Calculated properties

The band of the C-H stretch of CH bonded to two C and Ru (the lower in wavenumber of 2 such; 3 modes per cell) at the reacting site after the step Ru(chd)(CO)3 → Ru(chd)(CO)2* + CO (chd = 1,3-cyclohexadiene) on OH-terminated α-Al2O3(0001) with 15.3 bridging OH nm⁻² (slab model with a cell area of 1.4 nm²) was studied in r²SCAN+rVV10 (remark: such values missed their lab check in r2SCAN+rVV10; the product may have lower forms), where its harmonic wavenumber (intensity-weighted mean) equals 3112 cm-1, its anharmonic wavenumber (Morse estimate) equals 2982 cm-1 and its harmonic wavenumber with D in place of H equals 2294 cm-1. Rh_Ti in a-TiN (averaged over sites) was studied in PBEsol on r²SCAN geometries (remark: not checked against measurements; a learned potential made the glass; only 2 sites gave a value; sites were chosen for an easy hop of the host's atom), where its binding energy to a neighbouring Ti vacancy (positive if they attract) equals -0.31 eV and its activation energy of the vacancy hop relative to Ti's own (barrier difference less binding) equals -0.74 eV. one Ir interstitial in phosphorus-doped silica glass with one P per eight Si (charge 0 e, most stable site in each amorphous cell, cell-averaged) was studied in r²SCAN+rVV10 on r²SCAN geometries (remark: not checked against measurements; the glass is a bond-switching model), where its solution energy (against bulk Ir) equals 4.14 eV and its solution energy (against a free Ir atom) equals -3.44 eV. BAs (space group F-43m) (under a constant hydrostatic tension of 2 GPa, in tension along [100], other stresses relaxed, stress and strain counted from the hydrostatic state) was studied in r2SCAN meta-GGA, where its transverse strain (along [010], at 15% tensile strain) equals -1.2 %, its transverse strain (along [010], at 17.5% tensile strain) equals -1.2 %, its transverse strain (along [010], at 20% tensile strain) equals -1.0 %, its transverse strain (along [010], at 22.5% tensile strain) equals -0.8 %, its transverse strain (along [010], at 25% tensile strain) equals -0.6 % and its transverse strain (along [010], at 27.5% tensile strain) equals -0.5 %. Within HSE06 hybrid DFT, missing O atom with H added, near the boundary of amorphous HfO2 on amorphous In2O3 (at a depth of 0.6 Å in amorphous In2O3 from interface 1) (remark: one site in one model; includes a wider rearrangement of the stack; a lower structure may be missing; the passivant doesn't stay bonded at the defect; its depth differs with its charge; not checked against measurements) is found to have a binding energy (positive if bound) relative to a free H atom (charge +2 before and after) of 1.94 eV, a binding energy (positive if bound) relative to a free H atom (Fermi level at the VBM of amorphous In2O3) of 5.42 eV, a binding energy (positive if bound) relative to a free H atom (Fermi level at mid-gap of amorphous In2O3) of 4.40 eV and a binding energy (positive if bound) relative to a free H atom (Fermi level at the CBM of amorphous In2O3) of 3.38 eV. A defect pair of substitutional N on the O site and an interstitial Cu atom in monoclinic HfO2 (charge +1, spin 1/2, on the O site with 3 Hf at a mean 2.08 Å, about C1 symmetry, nucleus: N with 1 Cu at 1.90 Å and 3 Hf at 2.09 to 2.14 Å, part of the defect, 1.9 Å from the atom with the most spin) was studied in PBEsol on HSE06 geometries, where its isotropic ¹⁴N hyperfine coupling a equals 6.40 MHz, its axial ¹⁴N hyperfine coupling b (A∥ = a + 2b) equals 7.91 MHz, its quadrupole coupling eQVzz/h of ¹⁴N equals 3.12 MHz and its net spin on the atom (in its Voronoi cell) equals 0.167 electrons. the elementary step MoBr4* → MoBr3* + Br* on O-covered Mo(110) with 10.7 preadsorbed O atoms per nm² (periodic surface cell of 1.12 square nanometres) was studied in rev-vdW-DF2 (remark: this method missed its lab check on clean surfaces' barriers; the layer has a lower arrangement that the search missed; the layer rearranges into a higher form than its reference, and a lower one may exist; the clean surface's value is doubtful), where its energy of the transition state less that on the clean surface, both relative to the gas equals 3.30 eV. Within HSE06 on r²SCAN geometries, an O atom (bonded to 3 Ga at 1.83 to 1.93 Å) in a-Ga-Zn-O (cation ratio Ga:Zn = 1:1) (quenched sample no. 7, free of defects) (remark: such values missed their lab check; a learned potential made the glass) is found to have a quadrupole coupling C_Q of ¹⁷O of 5.93 MHz. An O atom (bonded to 1 Ga and 2 Zn; 3.31 Å from the defect) at an O vacancy (charge +2; the missing O was bonded to 1 Ga and 3 Zn; nearest metals Zn at 2.0 Å, Zn at 2.0 Å, Ga at 2.2 Å, Zn at 2.8 Å and Ga at 3.0 Å) in amorphous 1:3:6 indium-gallium-zinc oxide was studied in r2SCAN meta-GGA (remark: not checked against measurements; a learned potential made the glass; includes a lasting rearrangement of the glass; without the cell's charged background, about 0.2 eV higher per unit of positive charge; with the core hole its sign may differ), where its initial-state O 1s binding-energy shift (relative to its element's mean in the defect-free film) equals -0.36 eV and its initial-state O 1s binding-energy shift (relative to the same atom without the defect) equals -0.01 eV. Within r2SCAN meta-GGA, an O atom (bonded to 2 In and 1 Ga; 3.55 Å from the defect) at interstitial H (charge +1; as a hydroxyl; nearest metals Ga at 2.3 Å, In at 2.5 Å, Zn at 2.5 Å, In at 2.8 Å and In at 3.4 Å) in non-crystalline InGaZnO4 (remark: not checked against measurements; a learned potential made the glass; includes a lasting rearrangement of the glass; without the cell's charged background, about 0.2 eV higher per unit of positive charge; with the core hole its sign may differ) is found to have an initial-state O 1s binding-energy shift (relative to its element's mean in the defect-free film) of -0.12 eV and an initial-state O 1s binding-energy shift (relative to the same atom without the defect) of -0.29 eV. An H atom (neighbours Ga at 1.55 Å (which has 3 O); nearest O at 2.30 and 2.65 Å) at an O vacancy holding two H (charge 0; as two H on metals; the missing O was bonded to 3 Ga; nearest metals Ga at 1.7 Å, Ga at 2.1 Å, Ga at 2.9 Å, Ga at 3.2 Å and Ga at 3.5 Å) in non-crystalline Ga2O3 was studied in LAK on r²SCAN geometries (remark: such values missed their lab check, which had only other elements; a learned potential made the glass), where its quadrupole coupling C_Q of ²H equals 0.077 MHz and its field-gradient asymmetry η equals 0.13. Within HSE06 on r²SCAN geometries, an H atom (neighbours Zn at 1.61 Å (which has 3 O), Zn at 2.12 Å (5 O), In at 2.26 Å (5 O); nearest O at 2.52 and 2.61 Å) at an O vacancy with one H 2.1 Å away (charge -1; as H on metal; the missing O was bonded to 2 Ga and 1 Zn; the metals nearest to the vacant site are Ga at 1.6 Å, Zn at 1.9 Å, Ga at 1.9 Å, Ga at 2.7 Å and Zn at 3.4 Å) in amorphous In-Ga-Zn oxide (In:Ga:Zn = 2:1:1) (remark: such values missed their lab check, which had only other elements; a learned potential made the glass; it may ionize in a larger cell; metals trap two of the electrons, and in HSE06 such forms are almost never as stable as charge +1) is found to have a quadrupole coupling C_Q of ²H of 0.047 MHz and a field-gradient asymmetry η of 0.43. Within r²SCAN-D4//ωB97X-D3(BJ), the gas-phase oxidative addition Ir(hfac)(CO)2 + NH3 → IrH(hfac)(NH2)(CO)2 (hfac: hexafluoroacetylacetonate) (remark: the same calculation in ωB97M-V missed its lab check on activation energies) is found to have an activation enthalpy at 298 K (from separated reactants, singlet path) of 120.3 kJ/mol. An In atom (bonded to 4 O at 2.15 to 2.28 Å; 1.9 Å from the defect's centre; 4.1 Å into the amorphous InGaZn4O7 from the interface) at an O vacancy (charge 0; 5.5 Å into the amorphous InGaZn4O7 from the interface) in a stack of a-HfO2-coated a-InGaZn4O7 was studied in PBEsol ΔSCF on HSE06 geometries (remark: atoms' shifts narrowly missed their lab check; one small model of the interface), where its core-level In 3d binding-energy shift (relative to the mean line inside the amorphous InGaZn4O7 without the defect) equals -0.01 eV, its initial-state part of the In 3d shift (relative to the mean line inside the amorphous InGaZn4O7 without the defect) equals 0.41 eV and its final-state (screening) part of the In 3d shift (relative to the mean line inside the amorphous InGaZn4O7 without the defect) equals -0.42 eV. the gas-phase dissociative electron attachment e⁻ + BMe2(SiMe3) → BMe2⁻ + SiMe3 was studied in ωB97M-V//ωB97X-D3(BJ) (remark: not checked against measurements), where its thermochemical threshold energy at 0 K equals 3.66 eV. the reaction Ni(CH2CHCH2)(Cp)* → Ni(cyclo[CCHCHCHCH])(CH2CHCH2)* + H* on Si-terminated NiSi2(111) precovered with 5.2 H per nm² (periodic surface cell of 1.15 square nanometres) was studied in harmonic transition-state theory on r²SCAN+rVV10//rev-vdW-DF2 (remark: the same calculation in rev-vdW-DF2 missed its lab check on clean surfaces' barriers; DFT didn't follow the whole path; may be too fast, as any rise to the separated fragments isn't counted), where its log10 of the forward rate constant in s⁻¹ (200 °C) equals 5.0, its log10 of the forward rate constant in s⁻¹ (300 °C) equals 6.5, its log10 of the forward rate constant in s⁻¹ (400 °C) equals 7.6 and its log10 of the reaction probability per collision from the gas (300 °C, if the layer doesn't block it) equals 0.0. the transition structure for formation of SiH2F2 and SiH3F via gas-phase ligand exchange of SiHF3 with SiH4 (along the singlet reaction coordinate) was studied in ωB97X-D3(BJ), where its Si-F distance (forming bond) equals 1.89 Å and its Si-F Mayer bond order (forming bond) equals 0.51. Within RPBE + harmonic transition-state theory on rescaled r²SCAN geometries and vibrations, diffusion of interstitial B in CoSi2 (space group Fm-3m) (ground state B on a Co site with the Co atom pushed out, 1 bar each of B2H6 and H2, dilute limit, no compound formation) (remark: not checked against measurements; the lowest interstitial has a host atom off its site, which may take a high barrier to reach; in the undisturbed crystal it would dissolve less, bind to vacancies much more strongly and perhaps move faster; reaching this path from the most stable site may cost more) is found to have a log10 of the permeability in atoms/(m s) (100 °C) of -10.4. missing O atom with S added, near the boundary of amorphous Al2O3 on amorphous InGaZnO4 (at a depth of 0.7 Å in amorphous InGaZnO4 from interface 2) was studied in HSE06 hybrid DFT (remark: one site in one model; the passivant doesn't stay bonded at the defect; its depth differs with its charge), where its intrinsic atomic orbital (IAO) charge of the S atom (charge state +4) equals 0.84 e. Within HISS + transition-state theory with a kT/h prefactor, an As DB with one Al, one Ga and one In back bond near the Al2O3/As-terminated In0.5Ga0.5As(001) interface (1.0 Å into the In0.5Ga0.5As from interface 2, the lower As-terminated (001) face of In0.5Ga0.5As against Al2O3, total charge 0, reaction: As-H → bare As + H on a nearby anion) (remark: one path at one site in one model; may include a change elsewhere in the stack; more than one step, with one saddle converged; not checked against measurements) is found to have a log10 of the zero-point-corrected forward rate per second (at 125 °C) of 0.5, a log10 of the zero-point-corrected forward rate per second (at 400 °C) of 5.8, a log10 of the zero-point-corrected reverse rate per second (at 125 °C) of 6.3 and a log10 of the zero-point-corrected reverse rate per second (at 400 °C) of 9.2. Substitutional Co on the La site in hexagonal La2O3 (charge +3, spin 5/2, about Cs symmetry, nucleus: O with 1 Co at 1.83 Å and 3 La at 2.40 to 2.44 Å, 1.83 Å from the atom with the most spin) was studied in r²SCAN on HSE06 geometries (remark: a lower, rearranged state exists), where its quadrupole coupling eQVzz/h of ¹⁷O equals -3.04 MHz and its net spin on the atom (in its Voronoi cell) equals 0.350 electrons. O vacancy in the vicinity of the a-SiO2/a-ZrO2 interface (distance to interface 2 = 3.0 Å, in a-ZrO2, Zr coordination number 4) was studied in HSE06 hybrid DFT (remark: one site in one model), where its net spin moment (charge state +2) equals 0.00 μB and its shortest distance across the vacancy, Zr-Zr (charge state +2) equals 3.35 Å. The band of the Si-O stretch of OH bonded to Si (2 modes per cell) at the reacting site before the step Hf-O-H* + SiH(NMe2)3 → Hf-O-SiH(NMe2)2* + HNMe2 (earlier: HfCl4 binds at O-H and loses Cl as HCl, then H2O replaces the grafted group's Cl with OH, releasing HCl (three times)) on OH-terminated α-cristobalite SiO2(101) with 4.9 single Si-OH groups per nm² (slab model with a cell area of 1.6 nm²) was studied in rev-vdW-DF2 (remark: not checked against measurements), where its infrared intensity (per cell, field normal to the surface) equals 100 km/mol. Within BEEF-vdW on rev-vdW-DF2 geometries, an ordered monolayer of the phosphonic acid C11H23O3P (R-PO(OH)2 → RPO3H* + ½ H2, R = undec-10-enyl) on pristine (111) facet of Ag (surface density 3.47 molecules per nm², 1 in each cell) (remark: not checked against measurements) is found to have a reaction energy per molecule (from the uncoated surface and the gas, negative if favourable) of -1.40 eV and a work function of the uncoated surface of 4.68 eV.